Simulation summary

Q: What does r2SCAN give for Hf2Au3Ag (space group P4mm)?
A: The lowest Γ-point phonon frequency excluding acoustic modes (imaginary reported as negative) is 47.56 cm-1.

Q: What does LDA give for ordered Sn0.5Ge2.5C (space group Cmm2) (at 8 GPa)?
A: The lowest Γ-point phonon frequency excluding acoustic modes (imaginary reported as negative) is 26.05 cm-1.

Q: What does r2SCAN+D3(BJ) give for Hf2TaSe4Te2 (space group C2/m)?
A: The lowest Γ-point phonon frequency excluding acoustic modes (imaginary reported as negative) is 56.00 cm-1.

Q: What does LDA give for InBi2O4Br (space group P4/mmm)?
A: The lowest Γ-point phonon frequency excluding acoustic modes (imaginary reported as negative) is 43.55 cm-1.

Task: estimate the r2SCAN result for ordered Cs0.5K0.5MgSb0.25As0.75 (space group I4mm) (-1.5% (001) biaxial strain).
Answer: lowest Γ-point phonon frequency excluding acoustic modes (imaginary reported as negative) 50.08 cm-1

Q: What does PBEsol give for SrRhGa (space group P4/nmm) (-0.75% biaxial strain in the (001) plane)?
A: The lowest Γ-point phonon frequency excluding acoustic modes (imaginary reported as negative) is 93.04 cm-1.

Q: What does PBEsol give for ScInS2 (space group R3m)?
A: The lowest Γ-point phonon frequency excluding acoustic modes (imaginary reported as negative) is 47.78 cm-1.

Task: estimate the PBEsol result for ordered HgS0.25Se0.25Te0.5 (space group P3m1).
Answer: lowest Γ-point phonon frequency excluding acoustic modes (imaginary reported as negative) 16.27 cm-1, average lattice thermal conductivity at room temperature 0.537 W/m-K, phonon thermal conductivity κph in the plane normal to c at room temperature 0.544 W/m-K, c-axis lattice thermal conductivity at room temperature 0.525 W/m-K and isotropic average of the lattice thermal conductivity tensor at room temperature in the absence of isotopic disorder 0.538 W/m-K

Q: What does HSE06 give for Sr6Cu2AuBi3 (space group Immm)?
A: The lowest Γ-point phonon frequency excluding acoustic modes (imaginary reported as negative) is 34.05 cm-1.

Task: estimate the LDA result for arsenopyrite-type IrN2 (+1.5% strain applied along the [100] axis).
Answer: lowest Γ-point phonon frequency excluding acoustic modes (imaginary reported as negative) 179.2 cm-1

Q: What does PET-OMAD-S+D3(BJ) (machine-learned potential) give for In3GaAl2P6 (space group P-4m2)?
A: The lowest Γ-point phonon frequency excluding acoustic modes (imaginary reported as negative) is 48.79 cm-1, the average lattice thermal conductivity at room temperature is 29.43 W/m-K, the phonon thermal conductivity κph in the plane normal to c at room temperature is 33.03 W/m-K, the c-axis lattice thermal conductivity at room temperature is 22.23 W/m-K and the isotropic average of the lattice thermal conductivity tensor at room temperature in the absence of isotopic disorder is 29.64 W/m-K.

Task: estimate the r2SCAN result for Cs2SeF2Cl4 (space group I4/mmm) (+2.25% strain applied along the [110] axis).
Answer: lowest Γ-point phonon frequency excluding acoustic modes (imaginary reported as negative) -29.30 cm-1, average ε∞ 2.848 and directionally averaged long-wavelength refractive index 1.688